Computed values

Task: estimate the DFT (r2SCAN) result for the Ti-Zn compound Ti4Zn (space group I4/mmm) (-2.4% (100) biaxial strain).
Answer: lattice constant c 19.43 Å, density 5.288 g/cm³, mean distance to the nearest neighbour 2.774 Å, shortest distance from Zn to its first shell of neighbours 2.746 Å, longest distance from Zn to its first shell of neighbours 2.949 Å and strain normal to the (100) plane 2.276 %

Task: estimate the DFT (PBEsol) result for MoV2TaC4 (molybdenum vanadium tantalum carbide) (space group Pmm2) (remark: without LO-TO splitting).
Answer: highest zone-center phonon frequency 711 cm⁻¹

Q: What does OFR2 give for SrIn5 (space group P6/mmm) (+3.38% shear strain between [11-20] and [0001])?
A: The calculated band gap is 0.00 eV.

Q: What does hybrid DFT (HSE06) give for the V-Pt compound VPt5 (space group P4/mmm)?
A: The calculated band gap is 0.00 eV.

Task: estimate the DFT (r2SCAN) result for wurtzite BeS (+1.5% (11-20) biaxial strain).
Answer: energy relative to the unstrained cell 4.325 meV/atom and mean in-plane stress, positive in tension 3.244 GPa

Q: What does DFT (LDA) give for MgLu2HfO6 (magnesium lutetium hafnium oxide) (space group R-3) (fixed MgLa2HfO6 cell)?
A: The calculated smallest direct gap is 3.585 eV.

Q: What does WC give for Ti4ZrN4 (titanium zirconium nitride) (space group I4/m) (fixed Hf4ZrN4 cell)?
A: The density of states within about 0.2 eV of the Fermi level is 0.567 states/eV per atom.

Q: What does rVV10 give for PdSiS3 (space group C2/m) (under uniaxial strain of -2.25% in the [010] direction, other dimensions fixed)?
A: The energy relative to the unstrained cell is 4.911 meV/atom and the uniaxial stress, positive in tension is -3.347 GPa.

Q: What does hybrid DFT (HSE06) give for SnSi3Ge4 (space group P3m1)?
A: The volume is 23.1 Å³ per atom.

Task: estimate the r2SCAN-L result for NiIn2 (space group Fm-3m).
Answer: calculated band gap 0.00 eV

Q: What does PET-OMAD-S (machine-learned potential) give for Ge3PbC4 (space group Pm)?
A: The volume is 14.5 Å³ per atom.

Task: estimate the DFT (r2SCAN) result for In3GaP4 (indium gallium phosphide) (space group R3m).
Answer: lowest optical phonon at the zone centre (negative if imaginary) 46.90 cm⁻¹, mean lattice thermal conductivity at 300 K 35.25 W/(m K), lattice thermal conductivity across the c axis at 300 K 35.46 W/(m K), lattice thermal conductivity along the c axis at 300 K 34.82 W/(m K) and mean lattice thermal conductivity at 300 K with a single isotope of each element 35.71 W/(m K)

Task: estimate the DFT (PBEsol) result for Cd2SeS (space group P-4m2) (2/2 superlattice).
Answer: lattice thermal conductivity across the c axis at 300 K 7.970 W/(m K)

Task: estimate the PET-OMAD-S (machine-learned potential) result for SbAsN6 (space group R3) (+1% uniaxial strain along [11-20]).
Answer: volume 11.8 Å³ per atom

Q: What does MS-PBEl give for the Mg-W-Ru compound MgWRu2 (space group P4/mmm)?
A: The volume is 14.9 Å³ per atom.

Q: What does HSE03 give for the Mg-La-Cu compound Mg3La2Cu (space group Pmm2)?
A: The calculated band gap is 0.00 eV.

Q: What does MGGAC give for PbMoF6 (lead molybdenum fluoride) (space group R-3)?
A: The density of states within about 0.2 eV of the Fermi level is 0.973 states/eV per atom, the spin polarisation near the Fermi level is 100 % and the largest spin moment on one atom is 1.765 μB.

Task: estimate the DFT (r2SCAN) result for the Ru-Rh-Ga compound RuRhGa2 (space group P4/mmm).
Answer: resistivity from phonons at 300 K (in the basal plane) 5.300 μΩ cm, resistivity from phonons at 300 K (along c) 6.332 μΩ cm, electron-phonon coupling constant λ 0.180 and electrons' mean free path at 300 K 22.31 nm

Q: What does DFT (r2SCAN) give for InAu2Sb (indium gold antimonide) (space group R-3m) (+1.6% uniaxial strain parallel to [1-100])?
A: The density of states within about 0.2 eV of the Fermi level is 0.434 states/eV per atom, the mean Fermi velocity is 11.09 10⁵ m/s, the energy relative to the unstrained cell is 0.462 meV/atom and the uniaxial stress, positive in tension is 0.387 GPa.

Task: estimate the DFT (r2SCAN) result for SrMgZnAl2 (space group Imm2).
Answer: electron-phonon coupling constant λ 0.288 and electrons' mean free path at 300 K 12.89 nm

Q: What does SevenNet-0 (machine-learned potential) give for the Mg-Zn-Ga compound Mg4ZnGa (space group P4/mmm)?
A: The elastic constant C44 is 13.50 GPa, the Poisson's ratio (Hill average) is 0.408, the longitudinal speed of sound in a polycrystal is 4.085 km/s, the transverse speed of sound in a polycrystal is 1.607 km/s and the elastic Debye temperature is 199.3 K.

Task: estimate the hybrid DFT (HSE06) result for Ba2TiPdO6 (space group Fm-3m) (on the lattice of Ba2ZrPdO6).
Answer: calculated band gap 1.81 eV

Task: estimate the PET-MAD-S 1.6 (machine-learned potential) result for NaCaScF6 (space group P3) (remark: without LO-TO splitting).
Answer: highest zone-center phonon frequency 463 cm⁻¹

Q: What does DFT (PBEsol) give for the Zr-Ir-Cu compound ZrIrCu (space group Cmcm) (at 15 GPa)?
A: The density of states within about 0.2 eV of the Fermi level is 0.558 states/eV per atom.